Simulation summary

DFT (r2SCAN) predicts that K₄BaH₆ (Cmcm) has a m_e* of 0.68 mₑ.